First-principles data

At the the study of a defect (r²SCAN+rVV10, along one configuration coordinate) level, manganese substituting for tellurium (Mn(Te)) in Te7O6F30 (R-3) shows a defect luminescence FWHM at room temperature of 0.53 eV and a HR factor of the defect of 9.1.